DFT results

When Bi2NiSiS6 (space group P2_1/c, no. 14) is calculated with PET-MAD, harmonic, on a structure that the potential relaxed and DFT didn't, the lowest optical phonon at Γ (negative if imaginary) by a learned potential is 34 cm⁻¹, the highest phonon at Γ without the LO shift by a learned potential is 545 cm⁻¹, the lowest phonon among the waves that double the cell (negative if imaginary) by a learned potential is 21 cm⁻¹, the most imaginary phonon (negative, or 0 if there is none) by a learned potential is 0 cm⁻¹, the top of the phonon spectrum by a learned potential is 546 cm⁻¹ and the mean phonon frequency by a learned potential is 219 cm⁻¹.
When Y2Te2S (space group Cmcm, no. 63) is calculated with PET-MAD, harmonic, on a structure that the potential relaxed and DFT didn't, the lowest optical phonon at Γ (negative if imaginary) by a learned potential is 47 cm⁻¹, the highest phonon at Γ without the LO shift by a learned potential is 284 cm⁻¹, the lowest phonon among the waves that double the cell (negative if imaginary) by a learned potential is 30 cm⁻¹, the most imaginary phonon (negative, or 0 if there is none) by a learned potential is 0 cm⁻¹, the top of the phonon spectrum by a learned potential is 292 cm⁻¹ and the mean phonon frequency by a learned potential is 135 cm⁻¹.
We ran PET-MAD, harmonic, on a structure that the potential relaxed and DFT didn't on Ru3Au5 (space group Pmmn, no. 59) and found that its lowest optical phonon at Γ (negative if imaginary) by a learned potential is 3 cm⁻¹, its highest phonon at Γ without the LO shift by a learned potential is 230 cm⁻¹, its lowest phonon among the waves that double the cell (negative if imaginary) by a learned potential is 1 cm⁻¹, its most imaginary phonon (negative, or 0 if there is none) by a learned potential is 0 cm⁻¹, its top of the phonon spectrum by a learned potential is 260 cm⁻¹ and its mean phonon frequency by a learned potential is 119 cm⁻¹.
We ran PET-OMat, harmonic, on a structure that the potential relaxed and DFT didn't on CrIr2Ag (space group P4/mmm, no. 123) and found that its lowest optical phonon at Γ (negative if imaginary) by a learned potential is 12 cm⁻¹, its highest phonon at Γ without the LO shift by a learned potential is 297 cm⁻¹, its lowest phonon among the waves that double the cell (negative if imaginary) by a learned potential is 4 cm⁻¹, its most imaginary phonon (negative, or 0 if there is none) by a learned potential is 0 cm⁻¹, its top of the phonon spectrum by a learned potential is 297 cm⁻¹ and its mean phonon frequency by a learned potential is 143 cm⁻¹.
When HgBeSe2 (space group Pna2_1, no. 33) is calculated with PET-MAD, harmonic, on a structure that the potential relaxed and DFT didn't, the lowest optical phonon at Γ (negative if imaginary) by a learned potential is 30 cm⁻¹, the highest phonon at Γ without the LO shift by a learned potential is 510 cm⁻¹, the lowest phonon among the waves that double the cell (negative if imaginary) by a learned potential is 28 cm⁻¹, the most imaginary phonon (negative, or 0 if there is none) by a learned potential is 0 cm⁻¹, the top of the phonon spectrum by a learned potential is 522 cm⁻¹ and the mean phonon frequency by a learned potential is 206 cm⁻¹.
We ran PET-MAD, harmonic, on a structure that the potential relaxed and DFT didn't on BiTi2O6 (space group P-31m) and found that its lowest optical phonon at Γ (negative if imaginary) by a learned potential is 75 cm⁻¹, its highest phonon at Γ without the LO shift by a learned potential is 735 cm⁻¹, its lowest phonon among the waves that double the cell (negative if imaginary) by a learned potential is 55 cm⁻¹, its most imaginary phonon (negative, or 0 if there is none) by a learned potential is 0 cm⁻¹, its top of the phonon spectrum by a learned potential is 764 cm⁻¹ and its mean phonon frequency by a learned potential is 358 cm⁻¹.
We ran PET-MAD, harmonic, on a structure that the potential relaxed and DFT didn't on Cu5Se3 (space group P4_2/mnm, no. 136) and found that its lowest optical phonon at Γ (negative if imaginary) by a learned potential is 43 cm⁻¹, its highest phonon at Γ without the LO shift by a learned potential is 215 cm⁻¹, its lowest phonon among the waves that double the cell (negative if imaginary) by a learned potential is 23 cm⁻¹, its most imaginary phonon (negative, or 0 if there is none) by a learned potential is 0 cm⁻¹, its top of the phonon spectrum by a learned potential is 217 cm⁻¹ and its mean phonon frequency by a learned potential is 131 cm⁻¹.
We ran PET-OMat, harmonic, on a structure that the potential relaxed and DFT didn't on MgCoC (space group P3m1) and found that its lowest optical phonon at Γ (negative if imaginary) by a learned potential is -22 cm⁻¹, its highest phonon at Γ without the LO shift by a learned potential is 1581 cm⁻¹, its lowest phonon among the waves that double the cell (negative if imaginary) by a learned potential is -22 cm⁻¹ and its top of the phonon spectrum by a learned potential is 1614 cm⁻¹.
When In3C2 (space group P2_1/m, no. 11) is calculated with PET-MAD, harmonic, on a structure that the potential relaxed and DFT didn't, the lowest optical phonon at Γ (negative if imaginary) by a learned potential is -13 cm⁻¹, the highest phonon at Γ without the LO shift by a learned potential is 1548 cm⁻¹, the lowest phonon among the waves that double the cell (negative if imaginary) by a learned potential is -13 cm⁻¹, the most imaginary phonon (negative, or 0 if there is none) by a learned potential is -13 cm⁻¹ and the top of the phonon spectrum by a learned potential is 1615 cm⁻¹.
We ran PET-MAD, harmonic, on a structure that the potential relaxed and DFT didn't on Cu2CSe3 (space group P1, no. 1) and found that its lowest optical phonon at Γ (negative if imaginary) by a learned potential is 5 cm⁻¹, its highest phonon at Γ without the LO shift by a learned potential is 1751 cm⁻¹, its lowest phonon among the waves that double the cell (negative if imaginary) by a learned potential is 2 cm⁻¹, its most imaginary phonon (negative, or 0 if there is none) by a learned potential is 0 cm⁻¹, its top of the phonon spectrum by a learned potential is 1791 cm⁻¹ and its mean phonon frequency by a learned potential is 275 cm⁻¹.
We ran PET-MAD, harmonic, on a structure that the potential relaxed and DFT didn't on In3WN5 (space group P2_1, no. 4) and found that its lowest optical phonon at Γ (negative if imaginary) by a learned potential is 23 cm⁻¹, its highest phonon at Γ without the LO shift by a learned potential is 1113 cm⁻¹, its lowest phonon among the waves that double the cell (negative if imaginary) by a learned potential is 10 cm⁻¹, its most imaginary phonon (negative, or 0 if there is none) by a learned potential is 0 cm⁻¹, its top of the phonon spectrum by a learned potential is 1132 cm⁻¹ and its mean phonon frequency by a learned potential is 355 cm⁻¹.
When SrGaO (space group R-3m) is calculated with PET-MAD, harmonic, on a structure that the potential relaxed and DFT didn't, the lowest optical phonon at Γ (negative if imaginary) by a learned potential is 110 cm⁻¹, the highest phonon at Γ without the LO shift by a learned potential is 428 cm⁻¹, the lowest phonon among the waves that double the cell (negative if imaginary) by a learned potential is 58 cm⁻¹, the most imaginary phonon (negative, or 0 if there is none) by a learned potential is 0 cm⁻¹, the top of the phonon spectrum by a learned potential is 434 cm⁻¹ and the mean phonon frequency by a learned potential is 203 cm⁻¹.
When IrZn4C3 (space group P-3, no. 147) is calculated with PET-MAD, harmonic, on a structure that the potential relaxed and DFT didn't, the lowest optical phonon at Γ (negative if imaginary) by a learned potential is 6 cm⁻¹, the highest phonon at Γ without the LO shift by a learned potential is 1553 cm⁻¹, the lowest phonon among the waves that double the cell (negative if imaginary) by a learned potential is -42 cm⁻¹, the most imaginary phonon (negative, or 0 if there is none) by a learned potential is -42 cm⁻¹ and the top of the phonon spectrum by a learned potential is 1571 cm⁻¹.
When Li2Nb3O3 (space group Cm) is calculated with PET-MAD, harmonic, on a structure that the potential relaxed and DFT didn't, the lowest optical phonon at Γ (negative if imaginary) by a learned potential is 5 cm⁻¹, the highest phonon at Γ without the LO shift by a learned potential is 728 cm⁻¹, the lowest phonon among the waves that double the cell (negative if imaginary) by a learned potential is 2 cm⁻¹, the most imaginary phonon (negative, or 0 if there is none) by a learned potential is 0 cm⁻¹, the top of the phonon spectrum by a learned potential is 847 cm⁻¹ and the mean phonon frequency by a learned potential is 329 cm⁻¹.
We ran PET-MAD, harmonic, on a structure that the potential relaxed and DFT didn't on Ca2Cu2Te3 (space group C2/m, no. 12) and found that its lowest optical phonon at Γ (negative if imaginary) by a learned potential is -35 cm⁻¹, its highest phonon at Γ without the LO shift by a learned potential is 244 cm⁻¹, its lowest phonon among the waves that double the cell (negative if imaginary) by a learned potential is -35 cm⁻¹, its most imaginary phonon (negative, or 0 if there is none) by a learned potential is -35 cm⁻¹ and its top of the phonon spectrum by a learned potential is 245 cm⁻¹.
We ran PET-OMat, harmonic, on a structure that the potential relaxed and DFT didn't on Sc4Ni2In3Si (space group Amm2, no. 38) and found that its lowest optical phonon at Γ (negative if imaginary) by a learned potential is 36 cm⁻¹, its highest phonon at Γ without the LO shift by a learned potential is 407 cm⁻¹, its lowest phonon among the waves that double the cell (negative if imaginary) by a learned potential is -64 cm⁻¹, its most imaginary phonon (negative, or 0 if there is none) by a learned potential is -64 cm⁻¹ and its top of the phonon spectrum by a learned potential is 407 cm⁻¹.
We ran PET-OMat, harmonic, on a structure that the potential relaxed and DFT didn't on SrFe6Sb (space group P-1) and found that its lowest optical phonon at Γ (negative if imaginary) by a learned potential is 15 cm⁻¹, its highest phonon at Γ without the LO shift by a learned potential is 294 cm⁻¹, its lowest phonon among the waves that double the cell (negative if imaginary) by a learned potential is 6 cm⁻¹, its most imaginary phonon (negative, or 0 if there is none) by a learned potential is 0 cm⁻¹, its top of the phonon spectrum by a learned potential is 302 cm⁻¹ and its mean phonon frequency by a learned potential is 184 cm⁻¹.
We ran PET-MAD, harmonic, on a structure that the potential relaxed and DFT didn't on Mo2PdCu (space group P4/nmm, no. 129) and found that its lowest optical phonon at Γ (negative if imaginary) by a learned potential is 8 cm⁻¹, its highest phonon at Γ without the LO shift by a learned potential is 229 cm⁻¹, its lowest phonon among the waves that double the cell (negative if imaginary) by a learned potential is -52 cm⁻¹, its most imaginary phonon (negative, or 0 if there is none) by a learned potential is -52 cm⁻¹ and its top of the phonon spectrum by a learned potential is 243 cm⁻¹.
When Zr5GaBi (space group Pm, no. 6) is calculated with PET-OMat, harmonic, on a structure that the potential relaxed and DFT didn't, the lowest optical phonon at Γ (negative if imaginary) by a learned potential is 15 cm⁻¹, the highest phonon at Γ without the LO shift by a learned potential is 272 cm⁻¹, the lowest phonon among the waves that double the cell (negative if imaginary) by a learned potential is 7 cm⁻¹, the most imaginary phonon (negative, or 0 if there is none) by a learned potential is 0 cm⁻¹, the top of the phonon spectrum by a learned potential is 289 cm⁻¹ and the mean phonon frequency by a learned potential is 141 cm⁻¹.
We ran PET-MAD, harmonic, on a structure that the potential relaxed and DFT didn't on Sn2SiO6 (space group P2_1, no. 4) and found that its lowest optical phonon at Γ (negative if imaginary) by a learned potential is 43 cm⁻¹, its highest phonon at Γ without the LO shift by a learned potential is 1157 cm⁻¹, its lowest phonon among the waves that double the cell (negative if imaginary) by a learned potential is 15 cm⁻¹, its most imaginary phonon (negative, or 0 if there is none) by a learned potential is 0 cm⁻¹, its top of the phonon spectrum by a learned potential is 1166 cm⁻¹ and its mean phonon frequency by a learned potential is 442 cm⁻¹.
When Ni3ZrO5 (space group Pc, no. 7) is calculated with PET-OMat, harmonic, on a structure that the potential relaxed and DFT didn't, the lowest optical phonon at Γ (negative if imaginary) by a learned potential is 46 cm⁻¹, the highest phonon at Γ without the LO shift by a learned potential is 752 cm⁻¹, the lowest phonon among the waves that double the cell (negative if imaginary) by a learned potential is 22 cm⁻¹, the most imaginary phonon (negative, or 0 if there is none) by a learned potential is 0 cm⁻¹, the top of the phonon spectrum by a learned potential is 752 cm⁻¹ and the mean phonon frequency by a learned potential is 317 cm⁻¹.
When AlSnAsO4 (space group Pmc21) is calculated with PET-MAD, harmonic, on a structure that the potential relaxed and DFT didn't, the lowest optical phonon at Γ (negative if imaginary) by a learned potential is 64 cm⁻¹, the highest phonon at Γ without the LO shift by a learned potential is 767 cm⁻¹, the lowest phonon among the waves that double the cell (negative if imaginary) by a learned potential is 36 cm⁻¹, the most imaginary phonon (negative, or 0 if there is none) by a learned potential is 0 cm⁻¹, the top of the phonon spectrum by a learned potential is 781 cm⁻¹ and the mean phonon frequency by a learned potential is 366 cm⁻¹.
When GeBPO5 (space group C2/c, no. 15) is calculated with PET-MAD, harmonic, on a structure that the potential relaxed and DFT didn't, the lowest optical phonon at Γ (negative if imaginary) by a learned potential is 59 cm⁻¹, the highest phonon at Γ without the LO shift by a learned potential is 1207 cm⁻¹, the lowest phonon among the waves that double the cell (negative if imaginary) by a learned potential is 33 cm⁻¹ and the top of the phonon spectrum by a learned potential is 1215 cm⁻¹.
We ran PET-OMat, harmonic, on a structure that the potential relaxed and DFT didn't on Ir2SiO6 (space group P-42_1m, no. 113) and found that its lowest optical phonon at Γ (negative if imaginary) by a learned potential is -128 cm⁻¹, its highest phonon at Γ without the LO shift by a learned potential is 928 cm⁻¹, its lowest phonon among the waves that double the cell (negative if imaginary) by a learned potential is -128 cm⁻¹, its most imaginary phonon (negative, or 0 if there is none) by a learned potential is -128 cm⁻¹ and its top of the phonon spectrum by a learned potential is 928 cm⁻¹.